r²SCAN+U gives the silver cobalt fluoride AgCoF4 (No. 12) a ΔHf of -1.83 eV per atom.
r²SCAN predicts that Eu2BN2I (No. 166) has a ΔHf of -1.46 eV per atom.
r²SCAN gives the lithium holmium erbium selenide Li3Ho2ErSe6 (No. 12) a ΔHf of -1.96 eV per atom.
r²SCAN predicts that Sc2MnFe2 (Pmmn) has a ΔHf of 0.02 eV per atom.
r²SCAN gives the lanthanum platinum aluminum germanide La3PtAl3Ge2 (No. 189) a ΔHf of -0.89 eV per atom.
r²SCAN gives KGa(PO4)F (No. 33) a ΔHf of -2.55 eV per atom.
r²SCAN gives YTiAu6 (Pmm2) a ΔHf of -0.54 eV per atom.
r²SCAN+rVV10 predicts that C13H9BrF3N (No. 11) has a ΔHf of -0.29 eV per atom.
r²SCAN predicts that intermetallic Ca2Cu3Al5 (No. 72) has a ΔHf of -0.30 eV per atom.
r²SCAN+rVV10 predicts that the lead gallium bromide PbGa2Br8 (No. 12) has a ΔHf of -0.95 eV per atom.
r²SCAN gives intermetallic ScTi3Ga4 (No. 51) a ΔHf of -0.50 eV per atom.
r²SCAN gives PuPt5 (F-43m) a ΔHf of -0.59 eV per atom. Experiment gives PuPt5 (phase not stated) a formation enthalpy of -265 kJ/mol, or -0.457 eV/atom (298 K, Knudsen effusion mass spectrometry).
r²SCAN gives K3Yb(BO3)2 (Pnnm) a ΔHf of -2.60 eV per atom.
r²SCAN gives intermetallic Ta6PtAl (No. 200) a ΔHf of -0.33 eV per atom.
r²SCAN predicts that the calcium nickel gallium silicide Ca2Ni3GaSi4 (No. 115) has a ΔHf of -0.58 eV per atom.
r²SCAN gives GeO2 (Ima2) a ΔHf of -1.72 eV per atom. As measured, GeO2 (amorphous) has a formation enthalpy of -1.87 eV/atom.
r²SCAN+rVV10 gives the potassium lanthanum zirconium selenide K3La3ZrSe8 (No. 166) a ΔHf of -1.97 eV per atom.
r²SCAN+U+rVV10 gives Sr2Bi2CuO6 (Bi2201) (No. 66) a ΔHf of -1.91 eV per atom.
r²SCAN+rVV10 gives C12H12O4 (No. 4) a ΔHf of -0.30 eV per atom.
r²SCAN+rVV10 gives C18H13NO2 (No. 2) a ΔHf of -0.07 eV per atom.
r²SCAN+rVV10 predicts that La4Sb2PN2 (No. 12) has a ΔHf of -1.43 eV per atom.
r²SCAN gives intermetallic Sc2ZrZn2 (No. 63) a ΔHf of -0.27 eV per atom.
r²SCAN gives Ba2Cu6GaSi (R-3m) a ΔHf of -0.16 eV per atom.
r²SCAN predicts that intermetallic PdCu5Au2 (No. 139) has a ΔHf of -0.08 eV per atom.
r²SCAN predicts that MoCr3Rh4 (I4/mmm) has a ΔHf of -0.14 eV per atom.
r²SCAN predicts that IrPTe (P213) has a ΔHf of -0.58 eV per atom.
r²SCAN+rVV10 gives Rb2Ag2ZrSeS3 (No. 1) a ΔHf of -1.17 eV per atom.
r²SCAN gives intermetallic SrMg2Au2Sn2 (No. 166) a ΔHf of -0.56 eV per atom.
r²SCAN+rVV10 gives the potassium lithium yttrium iodide KLi2YI6 (No. 146) a ΔHf of -1.50 eV per atom.
r²SCAN+rVV10 predicts that Cs2Ag2Ni(SCN)6·2H2O (P21/c) has a ΔHf of -0.31 eV per atom.
r²SCAN gives intermetallic Ti5GaAl4 (No. 123) a ΔHf of -0.46 eV per atom.
r²SCAN predicts that BaAgP3O9 (No. 19) has a ΔHf of -2.37 eV per atom.